{"compound": "Rh", "space_group": "Fm3̄m, no. 225", "method": "r²SCAN0", "lattice constant a [Å]": 3.764, "lab value": "a = 3.796 Å (fcc, 293 K)"}